intermediate in the aqueous cleavage of the In-N bond of In(OH)2(H2O)-NHIn(OH)2(H2O) (a cluster model of InN) by H2O2 (keeping its O-O bond), 3 further explicit waters, etchant at 1 mol/L, a path on which the metal first binds the new group; at this point: with the bond whole and a new group other than water on the metal
functional: ωB97M-V/SMD//B3LYP-D4
In–N(leaving group) Wiberg bond index: 0.40

the first transition state in the aqueous oxidation of the In-N bond of InCl2(H2O)-NH2 (a cluster model of InN) by H2O2, 3 further explicit waters, etchant at 1 mol/L, multistep oxidation; at this point: In-O forms and H transfer
functional: ωB97M-V/SMD//B3LYP-D4
In–N(leaving group) Wiberg bond index: 0.36
intrinsic atomic orbital partial charge on the central indium atom: 1.32 e
IAO atomic charge on the departing N atom: -0.81 e
WBI of the forming In–O bond: 0.16